H-passivated Si(100)-2×1 with each dimer atom bonded to one H, reaction Ru(tmm)(CO)3 → Ru(tmm)(CO)2* + CO (Ru(tmm)(CO)3 = tricarbonyl(trimethylenemethane)ruthenium), 1.18 nm² of surface per supercell
functional: rev-vdW-DF2//r2SCAN+rVV10
remark: r2SCAN+rVV10 missed its lab check on barriers
E$_{TS}$ − E$_{IS}$, with the adsorbed state as initial state (IS): 1.65 eV
transition-state energy referenced to the reactants at infinite separation: 1.30 eV

zinc-blende GaSb (space group F-43m), Zr on Ga's site
functional: r2SCAN+rVV10 with HSE06 band edges
remark: an unsure finite-size correction; such peaks were too low in GaN; this method missed its lab check on levels
luminescence band maximum for radiative capture of an electron by the defect with charge +1: 0.43 eV

monoclinic HfO$_{2}$ (space group P2$_{1}$/c, monoclinic), nitrogen substitutional on oxygen, charge 0, spin 1/2, on the O site with 3 Hf at a mean 2.08 Å, about C1 symmetry, nucleus: Hf with 6 O at 2.05 to 2.27 Å and 1 N at 2.11 Å, 2.11 Å from the atom with the most spin
functional: r2SCAN on HSE06 geometries
remark: this charge is never the stable one; the isotropic part lacks core polarization
Hf-177 isotropic HFCC: -25.5 MHz
dipolar ¹⁷⁷Hf hyperfine coupling constant T (A∥ = a$_{iso}$ + 2T): 1.58 MHz

amorphous In$_{2}$O$_{3}$, H atom (neighbours In at 1.73 Å (which has 4 O), In at 2.00 Å (5 O); nearest O at 2.32 and 2.75 Å) at interstitial H (charge -1; as H on metal; nearest metals In at 1.7 Å, In at 2.0 Å, In at 3.0 Å, In at 3.1 Å and In at 3.1 Å)
functional: LAK on r2SCAN geometries
remark: such values missed their lab check, which had only other elements; a learned potential made the glass; usually not the lowest form at this charge; includes a lasting rearrangement of the glass
C_Q (e²qQ/h) of ²H: 0.073 MHz
EFG asymmetry parameter η: 0.26

amorphous indium gallium zinc oxide with an atomic ratio of In:Ga:Zn = 1:4:1, In atom (neighbours O at 2.07, 2.11, 2.16, 2.25 and 2.37 Å; nearest metal Zn at 3.15 Å; 6.42 Å from the defect) at an O vacancy holding one H (charge 0; as H on metal; the missing O was bonded to 3 Ga; nearest metals Ga at 1.8 Å, Ga at 2.0 Å, Ga at 2.3 Å, In at 2.9 Å and Zn at 3.1 Å)
functional: HSE06 on r2SCAN geometries
remark: a learned potential made the glass; the structure isn't a minimum in HSE06; this form is never the stable one in HSE06
s-orbital spin population in the atom's PAW sphere: 0.002 electrons
on-site p spin magnetisation within the PAW radius: 0.001 electrons
l = 2 spin population in the atom's PAW augmentation sphere: 0.000 electrons

amorphous indium gallium zinc oxide with an atomic ratio of In:Ga:Zn = 2:1:1, O atom (bonded to 3 In at 2.05 to 2.17 Å), defect-free, melt-quenched sample 2
functional: HSE06 on r2SCAN geometries
remark: such values missed their lab check; a learned potential made the glass
NQCC C_Q for ¹⁷O: -2.43 MHz

gaseous tetrakis(ethylmethylamido)hafnium (Hf(NEtMe)4), C atom (bonded to 3 H and C; one of 4 alike), isolated molecule
functional: r2SCAN on r2SCAN+rVV10 geometries
C Bader charge (ground state): 0.07 e
Bader charge of C with the core hole (hole charge included): -1.09 e
range of initial-state C 1s core-level shifts among like atoms (max − min): 0.05 eV

one F atom + free-standing SV graphene (one C vacancy), permeation TS
functional: r2SCAN+rVV10
highest harmonic vibrational frequency of the guest (sheet fixed): 540 cm^-1
2nd highest harmonic wavenumber of the guest with the sheet frozen: 453 cm^-1
harmonic wavenumber of the guest with the sheet held still (3rd highest mode, negative if imaginary): -139 cm-1